Crystal, Symmetry, System, Theory, Ionisation potential of the most stable crystal face from one-shot GW [eV], Depth of the G0W0 quasiparticle conduction band edge below the vacuum level [eV]
(010)-oriented TlSbO₂ surface, C2/c, -, band alignment in G0W0 (on r²SCAN's bands), 5.45, 3.13
(001)-oriented PbFCl-type PbIF surface, -, -, band alignment in G0W0 (on r²SCAN's bands), 7.67, 4.26
(111)-oriented double perovskite LiBa₂ReO₆ surface, -, -, band alignment in G0W0 (on r²SCAN's bands), 5.69, 2.04
(001)-oriented ZrNF surface, P2₁/m, -, band alignment in G0W0 (on r²SCAN's bands), 6.67, 3.42
(0001)-oriented NeWS₂ surface, P-6m2, -, band alignment in G0W0 (on r²SCAN's bands), 6.47, 3.99
(101)-oriented BiScO₄ surface, P2/c, -, band alignment in G0W0 (on r²SCAN's bands), 7.89, 5.15
(110)-oriented Bi₂ZnTiO₆ surface, I4mm, -, band alignment in G0W0 (on r²SCAN's bands), 6.23, 3.48
(010)-oriented Li₄TlSbO₆ surface, C2/m, -, band alignment in G0W0 (on r²SCAN's bands), 7.07, 3.70
GeSi9C10, Cm, (100) surface, "G₀W₀@r²SCAN, with the vacuum from r²SCAN", 6.49, 3.05
(100)-oriented defect chalcopyrite ZnGa₂Se₄ surface, -, -, band alignment in G0W0 (on r²SCAN's bands), 7.57, 4.62